trigonal Ca2GeICl4 (P-3m1) by HSE06 -> calculated VBM–CBM gap 0.3 eV
rhombohedral CaZrS3 (R3c) by HSE06 -> calculated VBM–CBM gap 2.4 eV
tetragonal Li6SbAs (I41/amd) by an optimally tuned hybrid with spin-orbit coupling -> calculated VBM–CBM gap 1.5 eV
tetragonal KTiF3 (I4/mcm) by HSE06 -> calculated VBM–CBM gap 2.3 eV